Simulation summary

reaction Rh(MeCp)(chd)* → Rh(chd)* + (MeCp)* on Rh(211) precovered with 1.7 (MeCp) per nm², 1.78 nm² cell, chd: 1,3-cyclohexadiene; optB88-vdW//rev-vdW-DF2 (remark: the same calculation in rev-vdW-DF2 missed its lab check on clean surfaces' barriers; an adsorbed state may be short-lived; the layer has a lower arrangement that the search missed; the barrier may be far too high, as the top wasn't joined to the reactant; no saddle, as the path falls straight to the products); energy barrier of the proposed pathway from the adsorbed reactant 0.48 eV
the reaction NiCp(NO)* → Ni(NO)* + (Cp)* on Al-terminated Ni2Al3(10-11); rev-vdW-DF2 (remark: this method missed its lab check; it probably has a faster way to split; no saddle, and the path may rise further); energy barrier of the proposed pathway from the adsorbed reactant 0.32 eV; apparent barrier along the proposed path, referenced to the gas-phase reactant -2.92 eV
the reaction Mo(HBr)NBr3* → MoNBr3* + HBr* on Mo/N-terminated β-Mo2N(001); optB88-vdW//rev-vdW-DF2 (remark: the same calculation in rev-vdW-DF2 missed its lab check; the program warned about an electronic state; no saddle was found on the path); energy barrier of the proposed pathway from the adsorbed reactant 0.36 eV
N(CH₃)₃ release from AlH₃(N(CH₃)₃)* on Mo(110) precovered with 5.3 I per nm², leaving AlH₃* and N(CH₃)₃*, 1.12 nm² cell; optB88-vdW//rev-vdW-DF2 (remark: the same calculation in rev-vdW-DF2 missed its lab check on clean surfaces' barriers; it may split as it lands; the layer rearranges into a higher form than its reference, and a lower one may exist; no saddle, and the path may rise further); energy barrier of the proposed pathway from the adsorbed reactant 1.67 eV
the reaction HI* → H* + I* on Ir(111) precovered with 2.9 CH2CHCH2 per nm², 1.03 nm² cell; optB88-vdW//rev-vdW-DF2 (remark: the same calculation in rev-vdW-DF2 missed its lab check on clean surfaces' barriers; an adsorbed state may be short-lived; no saddle, as the path falls straight to the products); energy barrier of the proposed pathway from the adsorbed reactant 0.09 eV
step O₃* → O₂* + O* on DMPD-precovered Ru(101̄5) (1.2 DMPD/nm²), 1.69 nm² cell, dmpd: 2,4-dimethylpentadienyl; RPBE//rev-vdW-DF2 (remark: an adsorbed state may be short-lived; it may split as it lands; no saddle was found on the path); energy barrier of the proposed pathway from the adsorbed reactant 0.00 eV; energy at the proposed path's maximum minus that of the non-interacting adsorbed products 3.32 eV
the reaction Al(CH3)F* → AlF* + CH3* on Al/Ru-terminated RuAl(110); RPBE//rev-vdW-DF2 (remark: no saddle, as the path falls straight to the products); energy barrier of the proposed pathway from the adsorbed reactant 0.03 eV
the reaction SiCl2CH3* → SiClCH3* + Cl* on Sc/Si-terminated ScSi(010) (axes c < a < b); RPBE//rev-vdW-DF2 (remark: no saddle was found on the path; a reactant or product has no intact minimum; further bonds break past the saddle); energy barrier of the proposed pathway from the adsorbed reactant 0.00 eV
elementary step *Hf(NH)F → *Hf(HF)N on the Hf/N-terminated (100) surface of HfN; optB88-vdW//rev-vdW-DF2 (remark: the same calculation in rev-vdW-DF2 missed its lab check; probably too high; no saddle, and the path may rise further; a reactant or product has no intact minimum); energy barrier of the proposed pathway from the adsorbed reactant 3.10 eV
reaction Ni(PF₃)₄* → Ni(PF₃)₃* + PF₃* on Al/Ni-terminated NiAl(110) precovered with 4.9 C₂H₅ per nm², 1.64 nm² cell; optB88-vdW//rev-vdW-DF2 (remark: the same calculation in rev-vdW-DF2 missed its lab check on clean surfaces' barriers; no saddle was found on the path); energy barrier of the proposed pathway from the adsorbed reactant 1.39 eV; apparent barrier along the proposed path, referenced to the gas-phase reactant 0.67 eV; change in peak energy of the proposed reaction pathway from the clean surface, both referenced to the gas phase 0.10 eV
the reaction WCl6* → WCl5* + Cl* on Si-terminated tetragonal WSi2(112) precovered with 7.2 H per nm², 1.24 nm² cell; r2SCAN+rVV10//rev-vdW-DF2 (remark: the same calculation in rev-vdW-DF2 missed its lab check on clean surfaces' barriers; the layer rearranges into a higher form than its reference, and a lower one may exist; a ligand has nearly left the adsorbed molecule; no saddle, and the path may rise further); energy barrier of the proposed pathway from the adsorbed reactant 0.20 eV
the reaction Al(CH3)3* → Al(CH3)2* + CH3* on Al-terminated Al3Ta(110) precovered with 17.9 Ta per nm², 1.4 nm² cell; RPBE//rev-vdW-DF2 (remark: an adsorbed state may be short-lived; it may split as it lands; no saddle, as the path falls straight to the products); energy barrier of the proposed pathway from the adsorbed reactant 0.29 eV
SiH₂I₂* → SiH₂I* + I* on Si-terminated C54-TiSi₂(111) with 10.3 Cl/nm² preadsorbed, 1.36 nm² cell; RPBE//rev-vdW-DF2 (remark: the surface itself rearranges; the layer rearranges into a lower form than its reference; the layer has a lower arrangement that the search missed; the barrier may be too high, as the path starts above the reactants' lowest state; counts from the reactant's rearranged layer; the top may be too high, as its layer is in a higher form than the reactant's; may include a further rebuilding of the surface; no saddle was found on the path; the reactant is unbound in this method, so this means little); energy barrier of the proposed pathway from the adsorbed reactant 3.09 eV